wurtzite-phase Al0.67Sc0.33N (0001) layer between two grounded Ti-terminated TiN (111) contacts, 8 cation planes thick, ordered alloy with zigzag chains of the rarer cation, rock-salt TiN strained to fit the film, single domain, with Y in place of all the outermost cations at its top interface | PBEsol on r2SCAN+rVV10 geometries (remark: not checked against measurements; the electrode is strained by up to 5.6%; an interface reacted; carriers spilled into the film in r2SCAN+rVV10, so barriers and fields reflect a pinned band edge, not the interface; such voltages were far off in lab checks, mostly with the wrong sign) | built-in voltage (top electron barrier minus bottom, at zero displacement field) -0.97 V